HSE06+SOC run on La3InO6 (space group Cmc2_1), n-type carriers finished: largest ratio of power factor to scattering time at 300 K = 3.0 ×10¹⁰ W/(m K² s), largest ratio of power factor to scattering time at 600 K = 8.0 ×10¹⁰ W/(m K² s), largest ratio of power factor to scattering time at 900 K = 14 ×10¹⁰ W/(m K² s)
r²SCAN+SOC run on Ag5BiF8 (space group I-4m2), n-type carriers finished: largest ratio of power factor to scattering time at 300 K = 7.6 ×10¹⁰ W/(m K² s), largest ratio of power factor to scattering time at 600 K = 18 ×10¹⁰ W/(m K² s), largest ratio of power factor to scattering time at 900 K = 30 ×10¹⁰ W/(m K² s)
HSE06+SOC run on Sr2AgCuSe2F2 (space group P-4m2), p-type conduction finished: largest ratio of power factor to scattering time at 300 K = 9.1 ×10¹⁰ W/(m K² s), largest ratio of power factor to scattering time at 600 K = 25 ×10¹⁰ W/(m K² s), largest ratio of power factor to scattering time at 900 K = 40 ×10¹⁰ W/(m K² s)
HSE06+SOC run on BaSrTiSe4 (space group P21/m), holes finished: largest ratio of power factor to scattering time at 300 K = 15 ×10¹⁰ W/(m K² s), largest ratio of power factor to scattering time at 600 K = 29 ×10¹⁰ W/(m K² s), largest ratio of power factor to scattering time at 900 K = 35 ×10¹⁰ W/(m K² s)